{"formula": "delafossite CuGaO2", "sg": "R-3m", "case": "bands: hse06, direction: fastest, kelvin: 300, field: 300, length: 50, screening: 0.161", "xc": "ensemble Monte Carlo (on r2SCAN's valleys corrected by HSE06, with an input set by hand)", "remark": "with an input chosen by hand, with imaginary phonons left out", "mean velocity of electrons over their first 50 nm at 300 kV/cm [10⁷ cm/s]": 1.49, "electron mobility along the field by Monte Carlo [cm²/(V s)]": 180}
{"formula": "Ga2InN3", "sg": "Cmc21, No. 36", "xc": "ensemble Monte Carlo (on r2SCAN's valleys corrected by HSE06)", "mean velocity of electrons over their first 50 nm at 300 kV/cm [10⁷ cm/s]": 4.52, "drift velocity of electrons at 300 kV/cm [10⁷ cm/s]": 2.18}
{"formula": "SnCa2O4", "sg": "Pbam, No. 55", "case": "bands: hse06, direction: fastest, kelvin: 300, field: 300, length: 50, mass: 0.4", "xc": "ensemble Monte Carlo (on r2SCAN's valleys corrected by HSE06, with an input set by hand)", "remark": "with an input chosen by hand", "mean velocity of electrons over their first 50 nm at 300 kV/cm [10⁷ cm/s]": 1.20, "electron mobility along the field by Monte Carlo [cm²/(V s)]": 110}
{"formula": "GaCa3N3", "sg": "P63/m, No. 176", "case": "bands: r2scan, direction: fastest, kelvin: 300, field: 300, length: 50", "xc": "Monte Carlo on r2SCAN's valleys", "mean velocity of electrons over their first 50 nm at 300 kV/cm [10⁷ cm/s]": 1.91, "electron mobility along the field by Monte Carlo [cm²/(V s)]": 430}
{"formula": "zircon VLuO4", "xc": "ensemble Monte Carlo (on r2SCAN's valleys corrected by HSE06)", "mean velocity of electrons over their first 50 nm at 300 kV/cm [10⁷ cm/s]": 0.547, "drift velocity of electrons at 300 kV/cm [10⁷ cm/s]": 0.55}
{"formula": "GaSr3N3", "sg": "P63/m, No. 176", "case": "bands: hse06, direction: fastest, kelvin: 300, field: 300, length: 50, alpha: 2.28", "xc": "ensemble Monte Carlo (on r2SCAN's valleys corrected by HSE06, with an input set by hand)", "remark": "with an input chosen by hand", "mean velocity of electrons over their first 50 nm at 300 kV/cm [10⁷ cm/s]": 2.06, "electron mobility along the field by Monte Carlo [cm²/(V s)]": 350}
{"formula": "Mg2GeO4", "sg": "Fd-3m", "xc": "ensemble Monte Carlo (on r2SCAN's valleys corrected by HSE06)", "mean velocity of electrons over their first 50 nm at 300 kV/cm [10⁷ cm/s]": 1.65, "drift velocity of electrons at 300 kV/cm [10⁷ cm/s]": 1.70}
{"formula": "ZnSrO2", "sg": "Pnma, No. 62", "xc": "ensemble Monte Carlo (on r2SCAN's valleys corrected by HSE06)", "mean velocity of electrons over their first 50 nm at 300 kV/cm [10⁷ cm/s]": 1.595, "drift velocity of electrons at 300 kV/cm [10⁷ cm/s]": 1.67}
{"formula": "xenotime-type ScAsO4", "xc": "ensemble Monte Carlo (on r2SCAN's valleys corrected by HSE06)", "mean velocity of electrons over their first 50 nm at 300 kV/cm [10⁷ cm/s]": 1.03, "drift velocity of electrons at 300 kV/cm [10⁷ cm/s]": 1.05}
{"formula": "ZnMg2O3", "sg": "Cmc21, No. 36", "xc": "ensemble Monte Carlo (on r2SCAN's valleys corrected by HSE06)", "mean velocity of electrons over their first 50 nm at 300 kV/cm [10⁷ cm/s]": 1.74, "drift velocity of electrons at 300 kV/cm [10⁷ cm/s]": 1.81}